Computed values

Compound & System & Functional & Displacement of the Ca atom from the lattice site (charge 0) [Å] \\
\hline
tetragonal HfO$_2$ & hafnium-site calcium & r2SCAN meta-GGA & 0.12 \\